{"formula": "CsCl-type LaCd", "xc": "r2SCAN, for the best-conducting or the mean polarisation", "remark": "above a zero of ε1 at 0.76 eV that is too damped to count", "energy of the lowest plasmon for the best-conducting or the mean polarisation [eV]": 8.61}
{"formula": "Ba3MgTa2O9", "sg": "P-3m1", "case": "temperature: 300", "xc": "Boltzmann equation in the hybrid HSE06", "mean lattice thermal conductivity at 300 K by the Boltzmann equation in HSE06 [W/(m K)]": 5.59, "lattice thermal conductivity in its worst direction at 300 K by the Boltzmann equation in HSE06 [W/(m K)]": 5.02, "ratio of the best direction's lattice thermal conductivity to the worst's at 300 K by the Boltzmann equation in HSE06": 1.17, "mean width of the phonons, as a share of their frequency, at 300 K by the Boltzmann equation in HSE06 [%]": 1.70, "share of the lattice thermal conductivity that is tunnelling between modes at 300 K by the Boltzmann equation in HSE06 [%]": 8.00}
{"formula": "tetragonal Ag2 Ge1 Mg1 S4", "sg": "P-42m", "xc": "r2SCAN meta-GGA", "bulk modulus [GPa]": 61}
{"formula": "rhombohedral Co1 Ga4(10-11) surface", "sg": "R-3m", "case": "ISPIN = 1", "xc": "r2SCAN meta-GGA", "surface energy [J/m2]": 0.6}